Calculated properties

monoclinic ZrO<sub>2</sub>, space group P21/c, doped with holmium (6.25% of cation sites) and containing 1.56% compensating oxygen vacancies, stress-free, one quasi-random Zr30Ho2O63 cell | r2SCAN+rVV10 | theoretical density: 5.952 g/cm³ | effective frequency of the polar phonons: 345 cm⁻¹
Cu in Fm-3m, randomly placed Br atoms on Cu sites, 2.9 per 100 lattice sites | PBEsol | calculated density: 9.15 g/cm³ | volume dilatation referred to a perfect lattice of as many sites (uncertain by no less than 0.5 percentage points): 3.2 %
molybdenum (Mo) in Im-3m, No. 229, randomly distributed substitutional S on Mo sites, 12.0 per 100 lattice sites | PBEsol | calculated density: 9.83 g/cm³ | volume dilatation referred to a perfect lattice of as many sites (uncertain by no less than 0.5 percentage points): -2.0 %
tetragonal P42/nmc Hf<sub>0.5</sub>Zr<sub>0.5</sub>O<sub>2</sub> with Y substituting 6.25% of the cation sites and H substituting 3.12% of the anion sites, stress-free, one quasi-random Hf15Zr15Y2O62H2 cell | r2SCAN+rVV10 | theoretical density: 8.095 g/cm³ | effective frequency of the polar phonons: 187 cm⁻¹